transition-state theory on HSE06-D3(BJ)//r2SCAN+rVV10 predicts that (cyclopentadienyl)tris(dimethylamido)hafnium adsorbed on a full inhibitor layer of trimethoxy(propyl)silane (bound by Si(nPr)(OMe)3 + H* → SiC5H13O2* + CH4O; 2.8 per nm²) on amorphous SiO2 with 4.1 OH per nm² (1.45 nm² cell) (remark: not checked against measurements; one patch of a glass that a learned potential made; the slab has a lower form; with estimated vibrations) has a log10[k_des,mol (s⁻¹)] at 150 °C of 11.9.